First-principles data

Compound  Symmetry  Functional  Surface energy [J/m²]
(001)-oriented NaRh<sub>2</sub>SbZn surface  I4/mmm  r2SCAN+rVV10  0.36
(101)-oriented SnTh<sub>2</sub> surface  I4/mcm  DFT (PBE)  1.15
(110)-oriented antiperovskite BPbSc<sub>3</sub> surface  -  r2SCAN+rVV10  1.78
(001)-oriented RuSiSr surface  P4/nmm  DFT (PBE)  0.25
(001)-oriented PPtSr surface  P2<sub>1</sub>/c  r2SCAN meta-GGA  0.72
(001)-oriented Sn<sub>2</sub>Th surface  Cmcm  DFT (PBE)  0.91
(001)-oriented Ba<sub>5</sub>Bi<sub>3</sub>La surface  Fmmm  DFT (PBE)  0.28
(11-20)-oriented GaGeHSr surface  P3m1  r2SCAN+rVV10  0.99
(112)-oriented AgLaSi surface  I4<sub>1</sub>md  r2SCAN+rVV10  1.12
(01-12)-oriented Pt<sub>7</sub>Rh<sub>2</sub>Te<sub>8</sub> surface  R-3m  r2SCAN+rVV10  0.84
(100)-oriented Cs<sub>7</sub>Li<sub>2</sub>O<sub>8</sub>P<sub>2</sub> surface  P-1  DFT (PBE)  0.07
(100)-oriented D022 InPd<sub>3</sub> surface  -  r2SCAN+rVV10  1.78